{"formula": "C at a Σ = 11 (332)[1-10] symmetric tilt GB in body-centred cubic Mo", "case": "one solute atom per 0.93 nm²", "xc": "r2SCAN meta-GGA", "remark": "only its sign was checked against measurements", "ΔW_sep per solute atom (Rice-Wang), as-cleaved solute site, negative for embrittlement [eV]": 0.78, "ΔW_sep per unit area, no solute redistribution after cleavage [J/m²]": 0.13}
{"formula": "Si substituting for Al at the coincidence interface of NiAl(110) with two sheets of graphene", "case": "one solute atom per 1.04 nm², matched at 9:20 surface cells, rotated by 30°, graphene strained by 0.8% and -1.2%", "xc": "r2SCAN+rVV10", "remark": "the same calculation in r2SCAN missed its lab check; an idealized interface, with no sites tried inside the graphene", "Rice-Wang change in cleavage work per impurity atom (negative when embrittling), impurity left on the NiAl side of the cleaved interface [eV]": 0.03, "shift in the work of separation per unit interface area due to segregation, for cleavage leaving the solute on NiAl [J/m²]": 0.00}
{"formula": "Hf at the fcc Cu Σ5 (310)[001] symmetric tilt GB", "case": "one solute atom per 0.81 nm²", "xc": "RPBE", "remark": "only its sign in r2SCAN was checked against measurements", "Rice-Wang change in work of separation per solute atom, solute at its most stable site on either fracture surface (negative if embrittling) [eV]": 1.25}
{"formula": "Cl substituting for Ni at the Σ9 (221)[1-10] symmetric tilt grain boundary in CsCl-type NiAl", "case": "one solute atom per 0.74 nm²", "xc": "DFT (PBEsol)", "remark": "not checked against measurements; the fracture surfaces are metastable; a lower, rearranged form isn't counted; the cut leaves faces that lie above the crystal's plain ones", "Rice-Wang change in work of separation per solute atom, solute at its most stable site on either fracture surface (negative if embrittling) [eV]": -4.47}